| crystal | space group | system | functional | remark | result |
|---|---|---|---|---|---|
| L12 PdAu3 | Pm-3m | - | r2SCAN+rVV10 | without LO-TO splitting | ω_max(Γ) 171 cm^-1 |
| AuAlSSe | #9 | - | PET-MAD-S 1.6+D3(BJ) (machine-learned potential) | - | V/N 22.3 A^3/atom |
| TiMoS₄ | #10 | biaxially strained by +3% in the (001) plane | GGA-PBEsol | - | mean density of states in a window of roughly ±0.2 eV centred on EF 0.636 states/eV per atom |
| Zn2NCl | P3m1 | - | GGA-PBEsol | - | D_calc 4.538 g/cm³; average nearest-neighbor distance 2.039 angstrom; cell parameter a 3.419 angstrom; unit cell dimension c 6.514 angstrom; average distance from the Zn site to the atoms in its nearest-neighbour shell 1.961 angstrom |
| FeCoSi₄ | #166 | biaxially strained by -1.2% in the (0001) plane | GGA-PBEsol | - | V/N 12.6 A^3/atom |
| Ba₂PbZr₃O₉ | #123 | - | GGA-PBE | - | CBM effective mass 0.55 mₑ |
| WReS3Se | - | sheet | MS2 | doubtful | workfunction 4.53 eV |
| Ni₅Ge₃ | #15 | under uniaxial strain of +1% in the [001] direction | GGA-PBEsol | - | V/N 12.0 A^3/atom |
| PtIrAlAs | #31 | - | rSCAN | doubtful: it includes the strain energy of another functional's geometry | formation energy -0.56 eV per atom |
| Lu₄Ag₂LiCuS₈ | #8 | - | PBEsol+D3(BJ) | - | computed VBM–CBM gap 1.68 eV |
| Li₂Ag₄O₃ | #164 | pressurized to 6 GPa | GGA-PBEsol | - | V/N 11.7 A^3/atom |
| MgCoO₂ | #160 | - | GGA-PBE | not the ground state | largest atomic spin magnetic moment 2.479 Bohr magnetons |